Computed values

We ran DFT (r2SCAN) on the (121) surface plane of triclinic Fe<sub>8</sub>AuSe<sub>15</sub> [P1] and found that its surface energy per unit area is 0.37 J/m². When the (10-1) surface plane of monoclinic InSn<sub>3</sub>Bi [P2<sub>1</sub>/m] is calculated with r²SCAN+rVV10, the surface energy per unit area is 0.48 J/m². We ran DFT (r2SCAN) on the (100) surface plane of orthorhombic K<sub>2</sub>UOS<sub>3</sub> [Pnma] and found that its surface energy per unit area is 0.34 J/m². When the (112) surface plane of tetragonal SrAu<sub>2</sub>Ga<sub>2</sub> [P4/nmm] is calculated with DFT (r2SCAN), the surface energy per unit area is 0.77 J/m². When the (331) surface plane of cubic TiVRe<sub>2</sub> [Fm-3m] is calculated with DFT (r2SCAN), the surface energy per unit area is 3.49 J/m². When the (10-10) surface plane of hexagonal LaPd<sub>6</sub>As<sub>4</sub> [P-6m2] is calculated with DFT (r2SCAN), the surface energy per unit area is 0.72 J/m². We ran DFT (r2SCAN) on the (10-11) surface plane of hexagonal LaRh<sub>6</sub>Sb<sub>4</sub> [P-6m2] and found that its surface energy per unit area is 1.20 J/m². When the (110) surface of Ca6Sn2NF [Fm-3m] is calculated with DFT (r2SCAN), the surface energy per unit area is 0.91 J/m². We ran r²SCAN+rVV10 on the (100) surface plane of sulvanite Cu<sub>3</sub>NbTe<sub>4</sub> (another cut) (remark: may be polar) and found that its surface energy per unit area is 0.68 J/m². We ran DFT (r2SCAN) on the (103) surface plane of orthorhombic TaNb<sub>4</sub>C<sub>5</sub> [Immm] and found that its surface energy per unit area is 2.04 J/m². When the (001) surface plane of tetragonal MgHg<sub>2</sub>Cd<sub>2</sub>Te<sub>5</sub> [I-4m2] is calculated with DFT (r2SCAN), the surface energy per unit area is 0.13 J/m². When the (12-2) surface plane of monoclinic Pd<sub>6</sub>Ag<sub>5</sub>Sn [P2/m] is calculated with RPBE, the surface energy per unit area is 0.86 J/m². We ran r²SCAN+rVV10 on the (211) surface plane of cubic PtIn<sub>2</sub> [Fm-3m] and found that its surface energy per unit area is 1.32 J/m². When the (11-4) surface of Ba4Sr2Y3Sb3O18 [P1] is calculated with DFT (r2SCAN), the surface energy per unit area is 1.33 J/m². We ran DFT (r2SCAN) on the (116) surface plane of tetragonal Li<sub>2</sub>AgSn<sub>2</sub> [I4<sub>1</sub>/amd] and found that its surface energy per unit area is 0.71 J/m². When the (110) surface plane of tetragonal Zr<sub>3</sub>Si [P4<sub>2</sub>/n] is calculated with DFT (r2SCAN), the surface energy per unit area is 1.83 J/m². We ran DFT (r2SCAN) on the (311) surface plane of cubic Cu<sub>3</sub>FeSe<sub>4</sub> [P-43m] and found that its surface energy per unit area is 0.51 J/m². When the (010) surface plane of monoclinic Ag<sub>2</sub>CdSnSe<sub>3</sub>S [Cm] is calculated with r²SCAN+rVV10 (remark: perhaps lowered by a distortion), the surface energy per unit area is 0.53 J/m². We ran r²SCAN+rVV10 on the (111) surface of Cu2SeBr [I-42d] and found that its surface energy per unit area is 0.43 J/m². When the (112) surface plane of tetragonal SrNiGe<sub>3</sub> [I4mm] (no spin) is calculated with DFT (r2SCAN), the surface energy per unit area is 0.85 J/m². When the (201) surface of TlAs [C2/m] is calculated with RPBE, the surface energy per unit area is 0.04 J/m². We ran DFT (r2SCAN) on the (130) surface plane of tetragonal Y<sub>4</sub>TaN<sub>5</sub> [I4] and found that its surface energy per unit area is 1.20 J/m². We ran DFT (r2SCAN) on the (001) surface plane of monoclinic Na<sub>2</sub>Nd<sub>2</sub>PtO<sub>6</sub> [C2] and found that its surface energy per unit area is 1.21 J/m². When the (100) surface of LaSnO [P4/nmm] is calculated with r²SCAN+rVV10, the surface energy per unit area is 0.91 J/m². When the (105) surface plane of tetragonal Ti<sub>2</sub>Cu [I4/mmm] is calculated with DFT (r2SCAN), the surface energy per unit area is 2.19 J/m². We ran DFT (r2SCAN) on the (001) surface of NaSrBO3 [P21/c] and found that its surface energy per unit area is 0.69 J/m². We ran DFT (r2SCAN) on the (102) surface plane of tetragonal ScGeO [P4/nmm] and found that its surface energy per unit area is 0.99 J/m². We ran DFT (r2SCAN) on the (011) surface plane of orthorhombic Tm<sub>2</sub>Ir<sub>2</sub>Cu [Immm] and found that its surface energy per unit area is 1.71 J/m². We ran r²SCAN+rVV10 on the (110) surface plane of orthorhombic Ge<sub>3</sub>Te<sub>4</sub> [P2<sub>1</sub>2<sub>1</sub>2<sub>1</sub>] and found that its surface energy per unit area is 0.32 J/m². When the (111) surface plane of cubic Zr<sub>3</sub>NbO [Pm-3m] is calculated with r²SCAN+rVV10, the surface energy per unit area is 2.17 J/m². We ran r²SCAN+rVV10 on the (100) surface plane of tetragonal HgSnAs<sub>2</sub> [I-42d] (remark: perhaps lowered by a distortion) and found that its surface energy per unit area is 0.57 J/m². We ran r²SCAN+rVV10 on the (100) surface of Sn2(BF4)F3 [Pnma] and found that its surface energy per unit area is 0.19 J/m².